C9H4Cl3IO (P-1), under 3 GPa by HSE06+D3(BJ) → calculated smallest direct gap 4.257 eV, hole mass (harmonic mean over directions) 2.067 m_e
Cu4Cd2HfSnS8 (Amm2), ε_[100] = -1.6%, uniaxial by HSE → calculated smallest direct gap 1.761 eV, energy relative to the unstrained cell 1.152 meV/atom, uniaxial stress, positive in tension -1.155 GPa